* a-InGaZnO₄ obtained at a quenching rate of 3 K ps⁻¹, O atom (bonded to 2 In and 1 Ga; to 3 In and 1 Ga without the defect; 1.84 Å from the defect) at interstitial H (charge -1; as a hydroxyl; nearest metals In at 2.5 Å, Zn at 2.6 Å, In at 2.6 Å, Ga at 2.8 Å and Zn at 2.8 Å): LAK on r²SCAN geometries (remark: such values missed their lab check; a learned potential made the glass; it may ionize in a larger cell; metals trap two of the electrons, and in HSE06 such forms are almost never as stable as charge +1) ¹⁷O QCC (C_Q) 2.73 MHz
* amorphous In-Zn oxide (In:Zn = 1:1), O atom (bonded to 1 In and 3 Zn; 2.95 Å from the defect) at an O vacancy holding one H (charge +1; as H on metal; the missing O was bonded to 3 In and 1 Zn; nearest metals Zn at 2.0 Å, In at 2.2 Å, In at 2.2 Å, In at 2.7 Å and Zn at 3.3 Å): HSE06 on r²SCAN geometries (remark: such values missed their lab check; a learned potential made the glass) ¹⁷O QCC (C_Q) -1.58 MHz